Calculated properties

Crystal & Symmetry & Case & Theory & Remark & Highest zone-center phonon [cm⁻¹] \\
\hline
ScInSe$_{2}$ & R3m, no. 160 & - & DFT (PBEsol) & without LO-TO splitting & 273 \\
CaIn2S3O & Cm & - & SevenNet-l3i5 (machine-learned potential) & without LO-TO splitting & 417 \\
VNi2Si2 & I4/mmm & - & MACE-MPA-0 (machine-learned potential) & without LO-TO splitting & 522 \\
ZnCrF$_{6}$ & R$\bar{3}$, no. 148 & -1.2% uniaxial strain along [0001] & DFT (r2SCAN) & without LO-TO splitting & 647 \\
Sc5Y3N8 & R-3m & - & DFT (r2SCAN) & without LO-TO splitting & 631 \\
HfSn$_{2}$ & Cmcm, no. 63 & -2.25% biaxial strain in the (001) plane, other dimensions held & DFT (r2SCAN) & without LO-TO splitting & 192 \\
Mg$_{2}$SSe & R$\bar{3}$m, no. 166 & +1% biaxial strain in the (0001) plane, other dimensions held & DFT (r2SCAN) & without LO-TO splitting & 344 \\
GeCl$_{3}$ & R$\bar{3}$, no. 148 & - & rVV10 & without LO-TO splitting & 397 \\
PbCdSe$_{2}$ & R3m, no. 160 & - & rev-vdW-DF2 & without LO-TO splitting & 179 \\
Mn2B2Si & Cmmm & - & DFT (PBEsol) & without LO-TO splitting & 959 \\
Rb$_{2}$KBr$_{3}$ & P$\bar{3}$m1, no. 164 & - & DFT (r2SCAN) & without LO-TO splitting & 136 \\
Cs$_{4}$BeBi$_{2}$ & R$\bar{3}$m, no. 166 & - & DFT (PBEsol) & without LO-TO splitting & 650 \\
In$_{7}$P$_{6}$Sb & R3m, no. 160 & +3% shear strain between [1-100] and [11-20] & PET-OMAD-S (machine-learned potential) & without LO-TO splitting & 325 \\
orthorhombic Cd1 O4 S1 & Cmcm & - & DFT (PBEsol) & without LO-TO splitting & 1117 \\
Sc$_{2}$N & P6$_{3}$mc, no. 186 & +2.4% biaxial strain in the (11-20) plane & DFT (r2SCAN) & without LO-TO splitting & 455 \\
Pb5CdSe6 & C2/m & - & DFT (PBEsol) & without LO-TO splitting & 149 \\
EuAg$_{2}$GaGe & I4mm, no. 107 & - & hybrid DFT (HSE06) & without LO-TO splitting & 216 \\
In3Ga2P4Sb & R3m & -0.8% biaxial strain in the (0001) plane & N12 & without LO-TO splitting & 364 \\
TiNbGa$_{6}$ & P4/mmm, no. 123 & - & DFT (PBEsol) & without LO-TO splitting & 282 \\
Bi$_{3}$GaSe$_{6}$ & R3m, no. 160 & - & rVV10 & without LO-TO splitting & 186 \\
CdZn$_{3}$TeSe$_{3}$ & Pm, no. 6 & - & hybrid DFT (HSE06) & without LO-TO splitting & 212 \\
nisbite (nickel diantimonide) & - & - & DFT (r2SCAN) & without LO-TO splitting & 239 \\
AlSeI & C2/m & - & rVV10 & without LO-TO splitting & 405 \\
Ruddlesden–Popper Sr$_{3}$Ti$_{2}$O$_{7}$ & - & +1.6% biaxial strain in the (001) plane, other dimensions held & DFT (r2SCAN) & without LO-TO splitting & 681 \\